Al<sub>6</sub>As<sub>2</sub>N<sub>3</sub>P (#157) by GGA-PBEsol -> formation energy -0.6 eV/atom
ordered In<sub>0.5</sub>Ga<sub>0.5</sub>S, neutral Ga vacancy (V<sub>Ga</sub>) in a sheet, supercell size: 36 atoms, reference: pure elements by GGA-PBEsol -> formation energy 2.5 eV
NbSe<sub>4</sub>W (#8) by PBE+D3(BJ) -> density of states within about 0.2 eV of the Fermi level 0.496 states/eV per atom
Pb<sub>6</sub>S<sub>3</sub>Se<sub>2</sub>Te (#12) by GGA-PBE -> theoretical smallest direct gap 0.336 eV
FeCo2Ni2, (100) film, about 11 Å thick (on the ordered crystal's own axes) by GGA-PBE -> theoretical band gap 0.0 eV
trigonal K<sub>3</sub>NaO<sub>8</sub>Se<sub>2</sub>, Se-site Nb (Nb<sub>Se</sub>), sublattice concentration 1/6 by r2SCAN+D3(BJ)-ATM -> net spin moment of the cell 1 μB, largest spin moment on one atom 0.474 μB
ordered AlP<sub>0.5</sub>As<sub>0.5</sub> (#160), +1.2% biaxial strain in the (0001) plane ({111} of the parent cubic lattice) by PBEsol0 -> theoretical widest gap near the Fermi level 2.936 eV, theoretical gap between filled and empty levels 2.936 eV
SnSiC2 (P3m1), P substituting for Si (site 1 of 3), 1 in 9 by GGA-PBEsol -> lattice constant a 3.320 Å, lattice constant c 16.32 Å, mean distance from the doped site to its 4 nearest neighbours 1.907 Å, change in volume per atom -0.589 %